Computed values

Calculations on Sn2Ge4Te7 (R-3m, No. 166) with r2SCAN+rVV10 yield a ΔE_f of -0.11 eV atom⁻¹.
With r2SCAN meta-GGA, we obtain for calcium iridate (R-3c, No. 167) a ΔE_f of -1.82 eV atom⁻¹.
With r2SCAN meta-GGA, we obtain for Ag8Zn2Sn (C2/m, No. 12) a ΔE_f of 0.07 eV atom⁻¹.
With r2SCAN meta-GGA, we obtain for Y5Zn2Bi (I4/mcm, No. 140) a ΔE_f of -0.51 eV atom⁻¹.
With r2SCAN meta-GGA, we obtain for Zr6TiPd (I4/mmm) a ΔE_f of -0.11 eV atom⁻¹.
Calculations on ordered In0.25Ga0.25Al0.5Cl2 (P-3m1, No. 164) with r2SCAN+rVV10 yield a ΔE_f of -1.50 eV atom⁻¹.
Calculations on La2Ir4ZnSb3 (P-4m2, No. 115) with r2SCAN meta-GGA yield a ΔE_f of -0.74 eV atom⁻¹.
With r2SCAN+U, we obtain for CsFe2F6 (C2/m, No. 12) a ΔE_f of -2.76 eV atom⁻¹.